Simulation summary

Cd$_3$Zn$_4$SSe$_6$ in Cm, no. 8 (ε_[010] = +0.75%, uniaxial) was studied in r2SCAN meta-GGA, where its directional harmonic mean hole mass ⟨1/m$_h$*⟩⁻¹ equals 0.299 mₑ, its total energy per atom referenced to zero strain equals 0.229 meV atom⁻¹ and its longitudinal stress in uniaxial tension (+) or compression (−) equals 0.479 GPa. Within TPSS, BaPbSn$_2$O$_6$ in Pmm2, no. 25 ((010) in-plane biaxial strain of -4.5%, no out-of-plane cell relaxation) (remark: doubtful) is found to have a directional harmonic mean hole mass ⟨1/m$_h$*⟩⁻¹ of 0.897 mₑ. Within WC, Si$_3$CSe$_8$ in C2, no. 5 is found to have a directional harmonic mean hole mass ⟨1/m$_h$*⟩⁻¹ of 1.105 mₑ. K2Ga2As3 in P21/c (+1.5% uniaxial strain along [100]) was studied in GAM, where its directional harmonic mean hole mass ⟨1/m$_h$*⟩⁻¹ equals 0.395 mₑ. Within GGA-PBEsol, ordered Ba$_{0.25}$Sr$_{0.5}$Ca$_{0.25}$S in Cmmm, no. 65 ((001) in-plane biaxial strain of -3%, no out-of-plane cell relaxation) is found to have a directional harmonic mean hole mass ⟨1/m$_h$*⟩⁻¹ of 0.485 mₑ, a total energy per atom referenced to zero strain of 21.74 meV atom⁻¹ and a mean in-plane normal stress in the tension-positive convention of -4.428 GPa. Kr in Fm$\bar{3}$m, no. 225 was studied in r2SCAN meta-GGA (remark: doubtful), where its directional harmonic mean hole mass ⟨1/m$_h$*⟩⁻¹ equals 2.798 mₑ. Within GGA-PBEsol, AgCuMgSiS$_4$ in I$\bar{4}$, no. 82 is found to have a directional harmonic mean hole mass ⟨1/m$_h$*⟩⁻¹ of 0.584 mₑ. O$_2$ClF in Cc, no. 9 was studied in PBEsol+D3, where its directional harmonic mean hole mass ⟨1/m$_h$*⟩⁻¹ equals 3.209 mₑ, its VRH shear modulus G equals 7.87 GPa, its aggregate Young's modulus Y (VRH) equals 20.19 GPa and its Poisson's ratio ν$_H$ in the Hill approximation equals 0.284. Al3GaSe6 in Cm (+1.5% biaxial strain in the (001) plane) was studied in GLLB-SC, where its directional harmonic mean hole mass ⟨1/m$_h$*⟩⁻¹ equals 0.617 mₑ. ordered In$_{0.6}$Sc$_{0.4}$N in C2/m, no. 12 (ε_[001] = +1%, uniaxial) was studied in GGA-PBEsol, where its directional harmonic mean hole mass ⟨1/m$_h$*⟩⁻¹ equals 0.443 mₑ, its total energy per atom referenced to zero strain equals 1.139 meV atom⁻¹ and its longitudinal stress in uniaxial tension (+) or compression (−) equals 3.223 GPa. RaAg$_2$SiS$_4$ in I222, no. 23 (at the lattice parameters of RaAg$_2$SiSe$_4$) was studied in GGA-PBEsol, where its directional harmonic mean hole mass ⟨1/m$_h$*⟩⁻¹ equals 0.490 mₑ. ordered RbI$_{1.5}$Br$_{0.5}$ in C2/m, no. 12 (at the lattice parameters of K$_2$I$_3$Br) was studied in TASK (remark: doubtful), where its directional harmonic mean hole mass ⟨1/m$_h$*⟩⁻¹ equals 1.825 mₑ. FeSCl$_7$ in P1, no. 1 was studied in r2SCAN+D3(BJ) (remark: doubtful), where its directional harmonic mean hole mass ⟨1/m$_h$*⟩⁻¹ equals 2.513 mₑ. Within r2SCAN+D3(BJ), YInAl$_2$O$_6$ in Cm, no. 8 is found to have a directional harmonic mean hole mass ⟨1/m$_h$*⟩⁻¹ of 1.744 mₑ. C$_6$H$_6$N$_2$O$_4$S in Cc, no. 9 (+1.5% [001]/[010] shear strain) was studied in rVV10 (remark: doubtful: the cell isn't fully relaxed), where its directional harmonic mean hole mass ⟨1/m$_h$*⟩⁻¹ equals 3.057 mₑ, its total energy per atom referenced to zero strain equals 0.058 meV atom⁻¹ and its shear stress σ$_s$ equals 0.044 GPa. Within TASK, TiMnPtAl in F-43m is found to have a directional harmonic mean hole mass ⟨1/m$_h$*⟩⁻¹ of 0.460 mₑ. Within r2SCAN meta-GGA, Ca$_5$MgTe$_5$S in Cm, no. 8 ((100) in-plane biaxial strain of +1.5%, no out-of-plane cell relaxation) is found to have a directional harmonic mean hole mass ⟨1/m$_h$*⟩⁻¹ of 0.438 mₑ, a total energy per atom referenced to zero strain of 3.820 meV atom⁻¹ and a mean in-plane normal stress in the tension-positive convention of 1.378 GPa. C$_2$H$_8$IN in C2/m, no. 12 was studied in GLLB-SC, where its directional harmonic mean hole mass ⟨1/m$_h$*⟩⁻¹ equals 1.818 mₑ. Within GGA-PBEsol, NaSbO3 in Cmcm (+1% uniaxial strain along [010]) (remark: doubtful) is found to have a directional harmonic mean hole mass ⟨1/m$_h$*⟩⁻¹ of 1.465 mₑ. RbBrCl$_2$ in R$\bar{3}$m, no. 166 ((0001) in-plane biaxial strain of +2%, no out-of-plane cell relaxation) was studied in HSE06 hybrid DFT (remark: doubtful), where its directional harmonic mean hole mass ⟨1/m$_h$*⟩⁻¹ equals 2.500 mₑ. Within GGA-PBEsol, Ba$_2$AgSbO$_6$ in I4/m, no. 87 (uniaxial strain ∥ [001]: +2.4%, transverse dimensions constant) (remark: doubtful: two programs disagree under PBEsol) is found to have a directional harmonic mean hole mass ⟨1/m$_h$*⟩⁻¹ of 3.370 mₑ. NiAs-type MgTe in P63/mmc (+1.5% biaxial strain in the (0001) plane) was studied in LDA (VWN), where its directional harmonic mean hole mass ⟨1/m$_h$*⟩⁻¹ equals 0.257 mₑ. vacancy-ordered double perovskite Rb2SeBr6 in Fm-3m was studied in LAK, where its directional harmonic mean hole mass ⟨1/m$_h$*⟩⁻¹ equals 1.851 mₑ. Within PBEsol+D3, CdSiO$_3$ in P2$_1$/c, no. 14 (uniaxial strain ∥ [010]: +2%, transverse dimensions constant) (remark: doubtful) is found to have a directional harmonic mean hole mass ⟨1/m$_h$*⟩⁻¹ of 3.032 mₑ.